FeScO₂(OH)₂ (space group Cc) by r²SCANh -> band gap by r2SCANh 3.49 eV